formula  space group  system  theory  remark  result
Au_6 on clean β-Si3N4(0001)  -  lowest-energy geometry found, no chemical reaction with the support  r2SCAN+rVV10  this method missed its lab check; the surface is metastable, as it has a lower form  binding energy per atom relative to isolated adatoms (positive = bound) 0.62 eV; detachment energy of one atom to an isolated adatom 0.63 eV; E_form per atom (vs. bulk metal) 0.42 eV; cluster binding energy per atom with respect to atoms in vacuum (> 0 if bound) 3.40 eV; fragmentation energy into adsorbed clusters of 4 and 2 atoms 0.23 eV; fragmentation energy into adsorbed clusters of 3 and 3 atoms -0.05 eV
gas-phase EI fragmentation pathway CoO2 + e⁻ → CoO + O⁺ + 2e⁻  -  -  B2GP-PLYP-D3(BJ)//ωB97X-D3(BJ)  not checked against measurements; a ground state's spin is unsure; spin-contaminated  thermodynamic threshold energy at 0 K 17.61 eV
gas-phase dissociative electron attachment e⁻ + 1-C6H12 → CH2CHCH2CH2 + C2H5⁻  -  parent molecule: 1-hexene  B2GP-PLYP-D3(BJ)//ωB97X-D3(BJ)  not checked against measurements  thermodynamic threshold energy at 0 K 3.96 eV
I* on Si-terminated TaSi2(10-12) (* = surface-bound atom)  -  -  RPBE//rev-vdW-DF2  the same calculation in rev-vdW-DF2 missed its lab check; the surface itself rearranges  E_ads (negative if bound) -2.03 eV; energy of formation from HI(g) and H2(g) -1.00 eV
elementary step NH2* + * → NH* + H* on Rh(111)  -  -  harmonic transition-state theory on optB88-vdW//rev-vdW-DF2  the same calculation in rev-vdW-DF2 missed its lab check on barriers  log10(k_f/s⁻¹) at 200 °C 4.4; log10(k_f/s⁻¹) at 300 °C 6.0; log10(k_f/s⁻¹) at 400 °C 7.1; common logarithm of the rate constant of the back reaction in s⁻¹ per site, at 300 °C and unit coverages 3.0
the gas-phase dissociation NCl⁻ → N + Cl⁻  -  -  ωB97M-V//ωB97X-D3(BJ)  not checked against measurements; the ion is at best metastable  dissociation energy (T = 0 K) -0.07 eV
gas-phase reaction MgCp(tBu) → MgCp + tBu  -  -  a collision-limit estimate on CCSD(T)//PBE0-D3(BJ)  not checked against measurements  log10 of an upper bound on the high-pressure rate constant in s⁻¹ at 200 °C -4.8; log10 of an upper bound on the high-pressure rate constant in s⁻¹ at 300 °C -0.7; log10 of an upper bound on the high-pressure rate constant in s⁻¹ at 400 °C 2.2
amorphous HfO2 on monolayer WSe2  -  W atom (bonded to 5 Se at 2.47 to 2.55 Å; 2.6 Å from the defect's centre; 3.0 Å into the monolayer WSe2 from the interface) at a Se vacancy (charge -2; 1.6 Å into the monolayer WSe2 from the interface) in a stack  PBEsol ΔSCF on HSE06+D3(BJ) geometries  atoms' shifts narrowly missed their lab check; one small model of the interface  E_B(W 4f, with defect) − E_B(W 4f, same atom without defect) -1.23 eV; initial-state W 4f binding energy shift relative to the same atom in the defect-free structure -1.18 eV; W 4f chemical shift due to final-state effects, relative to the same atom in the defect-free system -0.05 eV
interstitial H in the near-interface region of a pseudomorphic Al0.25Ga0.75N/GaN(0001) heterostructure  -  2.5 Å into the Al0.25Ga0.75N from interface 1, the Ga face, (0001), of GaN against Al0.25Ga0.75N, bonded to 1 N at charge +1, bonded to 3 Ga at charge -1  HISS  one site in one model; shallow levels aren't counted  charge state with minimum formation energy at the GaN VBM 1 e; stable charge state at the CBM of GaN -1 e
ordered Hf0.5Zr0.5O2  Pc, no. 7  F-for-O substitution (F_O), polar orthorhombic phase, Hf and Zr in alternate (001) planes, charge +1, on the O site with 2 Hf at 2.04 to 2.13 Å and 1 Zr at 2.17 Å, atom: Hf with 6 O at 2.09 to 2.21 Å and 1 F at 2.14 Å, 2.1 Å from the defect  PBEsol ΔSCF on r2SCAN geometries  such values missed their lab check, which had only other elements; the frozen core may make Hf's shifts 10 to 20% too large  binding-energy shift of the Hf 4f photoemission peak from its position in the defect-free material 0.40 eV
Be/Si co-substituted wurtzite AlN with cation-site fractions of 8.33% Be and 8.33% Si  -  fully relaxed Al40Be4Si4N48 supercell, one special quasi-random structure  PBEsol  the same calculation in HSE06 missed its lab check  computed E_gap (counting any defect levels) 3.78 eV
OH/H-terminated Si(100)-(2×1), one OH and one H per dimer, with the OH groups all on one side of the row  -  removal of one surface atom as SiH(g), cell area 1.18 nm²  rev-vdW-DF2//r2SCAN+rVV10  not checked against measurements; an upper bound  E_removal (easiest site found, any ligands from the surface) 6.42 eV
a-In–Ga–Zn–O with cation ratio In:Ga:Zn = 1:1:2  -  O atom (bonded to 3 In and 1 Zn; 3.98 Å from the defect) at interstitial H (charge +1; as a hydroxyl; nearest metals Zn at 2.5 Å, Zn at 2.6 Å, In at 2.8 Å, Zn at 2.8 Å and Zn at 2.9 Å)  HSE06 on r2SCAN geometries  such values missed their lab check; a learned potential made the glass  NQCC C_Q for ¹⁷O -2.63 MHz
a single Co adatom on bare monoclinic HfO2(-111)  -  unreacted with the surface  HSE06+D3(BJ)//r2SCAN+rVV10  the same calculation in r2SCAN+rVV10 missed its lab check; rests on an intact structure that is metastable against reacting with the surface  adsorption energy relative to the isolated gas-phase atom (positive = exothermic) 1.53 eV
W(110) with adsorbed CHCHO  -  -  rev-vdW-DF2  this method missed its lab check  E_f [CH4(g)/H2O(g)/H2(g) reference] 0.74 eV
Al2O3 on Al0.25Ga0.75N(0001)  -  N atom (bonded to 2 Al at 1.88 to 1.90 Å and 2 Ga at 1.95 to 1.98 Å; 1.0 Å into the Al0.25Ga0.75N from the interface at the N face (000-1) of Al0.25Ga0.75N) in a stack  r2SCAN ΔSCF on HSE06 geometries  atoms' shifts narrowly missed their lab check; one small model of the interface; the glass has partly ordered  N 1s CLS vs. mean BE inside Al0.25Ga0.75N -0.10 eV
P substituting for one Cu atom at a depth of 1.8 Å in Cu(100)  -  -  RPBE on rescaled rev-vdW-DF2 geometries  the same calculation in rev-vdW-DF2 missed its lab check on pure metals  substitution energy E_sub with PH3 gas minus 3/2 H2 as the P reservoir and solid Cu as the Cu reservoir 0.44 eV; ΔE_seg (this site minus the equivalent site at 5.4 Å depth) 0.16 eV
F⁻ + CH2Cl⁺ ion-pair channel of gas-phase CH2FCl under electron impact  -  -  B2GP-PLYP-D3(BJ)//ωB97X-D3(BJ)  not checked against measurements  thermodynamic threshold energy at 0 K 9.95 eV
the aqueous cleavage of the Si-O bond of Si(CH3)3-OSiH3 (a cluster model of a low-k organosilicate) by acid hydrolysis with H3O⁺  -  3 further explicit waters, etchant at 1 mol/L, an alternative to the lowest path found, associative path  LC-ωPBE-D3(BJ)/SMD//B3LYP-D4  this method missed its lab check; probably too high, as the hydronium must stay beside the bond  effective activation Gibbs energy at 25 °C (maximum rise above the lowest preceding minimum, reactants included) 105.0 kJ/mol
aqueous cleavage of the Si-Cl bond of Si(OSiH3)(OH)2-Cl (a cluster model of SiO2 with leftover Cl) by HF  -  1 M etchant, 3 more waters treated explicitly, associative channel  ωB97M-V/SMD//B3LYP-D4  this method missed its lab check; the change with temperature is unreliable  effective activation Gibbs energy at 80 °C (maximum rise above the lowest preceding minimum, reactants included) 53.6 kJ/mol; log₁₀(k_TST/s⁻¹) per bond (80 °C, [etchant] = 1 M) 4.9
the second intermediate in the aqueous cleavage of the Si-N bond of Si(NHSiH3)F2-NHSiH3 (a cluster model of silicon nitride) by H3PO4  -  3 further explicit waters, etchant at 1 mol/L, associative path; at this point: adduct  B3LYP-D4/C-PCM  -  d(Si–N) for the bond to the leaving group 1.971 Å; interatomic distance between Si and O in the new bond 1.675 Å; angle subtended at the central atom by the added group and the leaving group 88 °
Au  Fm-3m, no. 225  free-standing (111) nanofilm (thickness 1.19 nm), 5-layer slab  PBEsol on rescaled r2SCAN geometries  this method missed its lab check on elements' work functions  workfunction ϕ 5.30 eV
gaseous Sn(NHMe)(NEtMe)⁻  -  doublet, anion of: (ethylmethylamido)(methylamido)tin  ωB97X-D3(BJ)  -  zero point energy (ZPE) 4.405 eV
Ta  Im-3m  free-standing 1.81 nm thick (111) film, 19 atomic layers  RPBE on rescaled r2SCAN geometries  functionals differ widely on its moments  max. site magnetic moment 0.00 μ_B